dolomite (CaMgC2O6), under uniaxial strain of -0.8% in the [11-20] direction by evGW0@r2SCAN → calculated minimum direct band gap 9.872 eV
zirconium triselenide (ZrSe3) (No. 11) by HSE12s → calculated minimum direct band gap 1.371 eV
Pb2CdS3 (No. 139) by HSE06 → calculated minimum direct band gap 1.525 eV
1T-tin disulfide, applied [1-100]–[11-20] shear of +3.6% by r2SCAN0 → calculated minimum direct band gap 3.710 eV [experiment: unstrained SnS2 (CdI2 type (C6), P-3m1): smallest direct gap 2.88 eV (direct transition, optical absorption)]
ordered In0.625Ga0.375Se0.875S0.125 (No. 156), under an applied pressure of 0.5 GPa by HSE06+D3 → calculated minimum direct band gap 1.298 eV
ordered InTe0.25Se0.25S0.5 (No. 1) by HSE06+D3 → calculated minimum direct band gap 1.464 eV
MgZn5S6 (No. 21) by HSE06 → calculated minimum direct band gap 3.601 eV, direction-averaged hole mass m_h (harmonic mean) 0.438 m0
Ag3NO3Se (No. 161), under uniaxial strain of +1% in the [1-100] direction by LAK → calculated minimum direct band gap 1.143 eV